{"compound": "ScRb2Si4O10F", "space_group": "P21/m, no. 11", "method": "r²SCAN", "E(VB) − E(VB−1) [eV]": 0.00}
{"compound": "Ga2Zn3Ca2", "space_group": "C2/m, no. 12", "method": "r²SCAN", "imaginary part of the interband dielectric function at 3 eV": 9.6, "imaginary part of the interband dielectric function at 5 eV": 5.4}
{"compound": "BaMoO3(SeO3)", "space_group": "P21/c", "method": "r²SCAN", "rigidity modulus [GPa]": 27.5, "Young modulus [GPa]": 71.3, "Poisson's ratio (μ)": 0.29, "volumetric mass density [g/cm3]": 5.06, "incompressibility K [GPa]": 56.7, "universal elastic anisotropy index": 0.40}
{"compound": "BiCu2BaSb", "space_group": "P4/nmm, no. 129", "method": "r2SCAN+rVV10", "interband ε_2 averaged over 800–2500 nm": 14}
{"compound": "Lu5Ge3", "space_group": "P63/mcm, no. 193", "method": "r²SCAN", "Ge 4p electron count per atom (filled states)": 3.2, "Ge 4p-band center vs. E_F (occupied states) [eV]": -2.54}
{"compound": "RhCoFe4Si2", "space_group": "P-4m2, no. 115", "method": "r²SCAN", "μ_0M [T]": 1.32, "spin polarization of the density of states at the Fermi level [%]": 8}
{"compound": "Pt8CoMn2", "space_group": "C2/m, no. 12", "method": "r²SCAN", "μ_0M [T]": 0.22, "spin polarization of the density of states at the Fermi level [%]": -11}
{"compound": "Ga2MgLa3", "space_group": "P-3m1, no. 164", "method": "r²SCAN", "plasma energy [eV]": 2.23, "rms band velocity at the Fermi level [×10⁵ m/s]": 2.85, "ρ_0λ product [×10⁻¹⁶ Ω m²]": 35.1, "minimum plasma frequency [eV]": 2.02, "Drude plasma energy (maximum over directions) [eV]": 2.33, "product of resistivity and electron mean free path along the most favourable axis [×10⁻¹⁶ Ω m²]": 34.1}
{"compound": "Sn3As2Te6", "space_group": "R-3m, no. 166", "method": "r2SCAN+rVV10", "As 4p electron count per atom (filled states)": 3.0, "occupied As 4p band center relative to the valence band maximum [eV]": -4.27, "Te 5s electron count per atom (filled states)": 1.8, "occupied Te 5s band center relative to the valence band maximum [eV]": -11.58, "Te 5p electron count per atom (filled states)": 4.2, "occupied Te 5p band center relative to the valence band maximum [eV]": -3.18}
{"compound": "Ba2CaCu2", "space_group": "P4/mbm", "method": "r²SCAN", "stiffness coefficient c11 [GPa]": 27.6, "stiffness coefficient c12 [GPa]": 16.4, "stiffness coefficient c13 [GPa]": 17.0, "stiffness coefficient c33 [GPa]": 36.3, "stiffness coefficient c44 [GPa]": 14.4, "stiffness coefficient c66 [GPa]": 13.6}
{"compound": "PtCu2Y2Ra3O10", "space_group": "C2/m, no. 12", "method": "r2SCAN+U", "O 2p electron count per atom (filled states)": 5.1, "occupied O 2p band center relative to the valence band maximum [eV]": -2.50}
{"compound": "Mn3ZnF8", "space_group": "C222, no. 21", "method": "r2SCAN+U", "compression modulus [GPa]": 50}
{"compound": "Zn2Cu2La3P4", "space_group": "P-3m1, no. 164", "method": "r²SCAN", "density of states at the Fermi level [per eV per atom]": 0.66}
{"compound": "Rb2MnInBr6", "space_group": "Fm-3m", "method": "r2SCAN+U+rVV10", "⟨V_Bader⟩(Rb) [Å^3]": 31.6, "⟨V_Bader⟩(Mn) [Å^3]": 12.0, "⟨V_Bader⟩(In) [Å^3]": 19.3, "⟨V_Bader⟩(Br) [Å^3]": 38.9}
{"compound": "Np2MnK3Te6", "space_group": "C2/m, no. 12", "method": "r2SCAN+rVV10", "Mn-site μ_spin magnitude (incl. SOC) [μB]": 4.52, "Np-site μ_spin magnitude (incl. SOC) [μB]": 3.48, "net spin moment with SOC [μB per formula unit]": 11.77}
{"compound": "MnBi2LiO6", "space_group": "R3, no. 146", "method": "r2SCAN+U", "E_above_hull [meV atom⁻¹]": 63, "volumetric mass density [g/cm3]": 8.00, "formation energy with SOC [eV atom⁻¹]": -1.497}